F-decorated O vacancy near the interface of amorphous ZrO2 on amorphous SiO2, 0.3 Å into the amorphous ZrO2 from interface 1 by HISS (remark: one site in one model; shallow levels aren't counted) => thermodynamically stable charge state with E_F at the valence band maximum of amorphous ZrO2 1 e, most stable charge state when E_F lies at the CBM of a-ZrO2 -1 e